## Co(0001) (bare) versus SiOCH, represented by methylated amorphous SiO₂ with 2.8 Si–CH₃ and 1.4 OH per nm², initial uptake of bis(ethylcyclopentadienyl)ruthenium after the inhibitor ethanol (100 Pa; a layer with a one-molecule gap in each cell wherever it stays), 10 Pa precursor partial pressure
transition-state theory on optB88-vdW//r²SCAN+rVV10 (no better than guessing on published processes) results
remark: r2SCAN+rVV10 missed its lab check on sticking probabilities; first steps on ideal surfaces, not a film's selectivity; one patch of a glass that a learned potential made; the limits are for a further step that takes 1 s or no time; the slab may have a lower form; this approach missed its lab check on selectivity; uptake on Co(0001) is rough; uptake on SiOCH is rough
lower limit of log10 of the uptake rate on Co(0001) over that on SiOCH (150 °C): 1.4
upper limit of log10 of the uptake rate on Co(0001) over that on SiOCH (150 °C): 5.0